compound	symmetry	case	theory	result
nickel(II) sulfide	No. 131	v(Ni)^0, 32-atom cell	LAK	theoretical gap between filled and empty levels 0.000 eV
SiGe	P21/m	As substituting for Ge (next to 3 Ge and 1 Si), under +2% of biaxial strain in the (001) plane ({110} on the underlying cubic axes), 1 in 16	GFN1-xTB (tight binding)	theoretical gap between filled and empty levels 0.000 eV
CuAu-ordered Ga2SbAs	P-4m2	neutral Cu interstitial, 32-atom cell	vdW-DF	theoretical gap between filled and empty levels 0.000 eV
ordered Mg0.5Zn0.5SnO3	No. 146	Cu(Zn), 1 in 4	HSE06+D3(BJ)	theoretical gap between filled and empty levels 0.000 eV; net spin moment of the cell 1 μB; largest spin moment on one atom 0.693 μB